Computed values

compound & space group & system & functional & remark & result \\
\hline
infinite-layer LaNiO2 & - & -1% biaxial strain in the (100) plane & PBEsol & - & calculated band gap 0.00 eV \\
BaCa8As2P4 & P1 & - & TASK & doubtful & electron effective mass 0.89 m_e \\